| Formula | Case | Method | Remark | Piezoelectric strain constant d33 [pm/V] | Piezoelectric strain coefficient d33,f of a laterally clamped film, along c [pm/V] |
|---|---|---|---|---|---|
| polar orthorhombic (Pca21) HfO2 with Sc on 9.38% of the cation sites and P on 9.38% of the cation sites | stress-free, one quasi-random Hf26Sc3P3O64 cell, single domain, axis 1 the long one and 3 along the polarization as counted from fluorite | LDA | not checked against measurements; functionals disagree widely | 1.0 | -0.92 |